First-principles data

crystal & symmetry & method & theoretical absorber band gap in the cell [eV] \\
\hline
CuP$_4$S$_3$Br & P$\bar{1}$ & HSE06, with r2SCAN's spin-orbit correction & 2.91 \\